F on O's site in amorphous Ga-Zn oxide (Ga:Zn = 2:1), at an O site originally bonded to Ga at 1.87 Å, Ga at 1.90 Å, Ga at 1.94 Å, Fermi level at the conduction band minimum, against ½F2 and ½O2; HSE06 (remark: a learned potential made the glass; not checked against measurements; one site in one model); energy required to form the defect in charge state +1 0.81 eV; energy required to form the defect in charge state -1 0.53 eV
amorphous InGaZnO4 (cooled at 270 K/ps), O atom (bonded to 2 Ga at 1.77 to 1.78 Å), defect-free, quenched sample 3; r2SCAN with semicore states (remark: such values missed their lab check; a learned potential made the glass); ¹⁷O QCC (C_Q) -6.85 MHz
3C-SiC, substitutional arsenic on the silicon site, defect charge +1, concentration 1e20 cm⁻³, carrier-phonon scattering not included; HSE06 (partly with r2SCAN force constants) + T-matrix and Boltzmann transport (remark: the same calculation in r2SCAN missed its lab check on dopants that give free carriers; the defect's scattering is probably a little low; may not be converged in the phonon mesh); lattice thermal conductivity at 300 K with defect scattering from force-constant changes only 523 W/(m·K)
a free-standing (100) film of 6 cation layers cut from polar orthorhombic (Pca21) HfO2, polar axis c, 1×2 cell, bare, doped with 2 La for Hf and 1 O vacancy per 51 Å² cell, dopants in the outermost cation layer; r2SCAN on r2SCAN+rVV10 geometries (remark: not checked against measurements; the doped film is only metastable); La dopant formation energy with hexagonal La2O3 as source and monoclinic HfO2 as sink -0.529 eV per La; doping-induced change in the vacuum level difference (dopant-side surface minus opposite surface) -2.12 eV
oxygen vacancy defect in a monoclinic-phase HfO2(010) capacitor with top and bottom TiN(001) electrodes and 7.5 more oxygen atoms per nm², interface #2, 4.4 Å from the electrode's outermost atomic layer, in the monoclinic phase of HfO2, CN = 3 (Hf), 9.4×10¹³/cm²; LAK (remark: one site in one model; only its sign was checked against measurements); shift of the metal/oxide barrier for electrons (positive toward higher effective work function) -0.54 eV
interfacial Co in the Cu(111)/Ta-TaN(0001) coincidence interface (Ta-terminated TaN, WC structure type), one solute atom per 0.66 nm², with TaN strained -0.6% and -0.6% to fit a 4:3 surface-cell match at 30° rotation; RPBE (remark: not checked against measurements; an idealized interface, with no sites tried inside the TaN); segregation energy at the preferred site with respect to the substitutional position in bulk Cu (negative = exothermic) -0.50 eV
the reaction CCO* → CO* + C* on Rh(211); rev-vdW-DF2; r‡(C–C), breaking bond 1.90 Å; ν_imag of the transition state (magnitude, slab frozen) 543 1/cm; q_ads(TS), net Bader charge -0.58 e; zero-point energy contribution to the forward activation barrier -0.04 eV
MoF6 adsorbed on fluorinated monoclinic HfO2(001) with 7.6 bridging F per nm², molecularly adsorbed at 0.95 per nm²; r2SCAN+rVV10 (remark: partly dissociated, with a bond stretched by over 18%; one of several forms of this termination; the surface is metastable, as it has a lower form; at best metastable, as a reacted form is lower in r2SCAN+rVV10); shortest adsorbate–surface F–Hf distance 2.15 Å; shortest adsorbate–surface Mo–O distance 1.84 Å; largest change in molybdenum-fluorine bond length on adsorption 0.343 Å
CHCHCHCHCHC/C49-TiSi2(021) (Si-terminated, a < c < b); RPBE//rev-vdW-DF2 (remark: the same calculation in rev-vdW-DF2 missed its lab check); formation energy ΔEf with respect to gaseous CH4 and H2 8.29 eV
Pt(110) + 18.4 Cl/nm² (adsorbed on the bare surface), removal of one surface atom as Pt(g), 0.87 nm² slab cell; rev-vdW-DF2//r2SCAN+rVV10 (remark: not checked against measurements; a rebuilt layer, which a real surface needn't reach; an upper bound); lowest removal energy found among the sites, with any ligands supplied by the surface 5.94 eV
gaseous BMe3(OH2); PBE0-D3(BJ); B-L bond length (L bound through C) 1.601 Å; B-L bond length (L bound through O) 1.843 Å; partial charge on the central B from IAO population analysis 0.31 e; Bader charge of the central B atom 2.00 e
gaseous Hacac, name: acetylacetone (enol); r2SCAN-D4//ωB97X-D3(BJ) (remark: this method's mean absolute error is over its lab check's limit); VIE 8.94 eV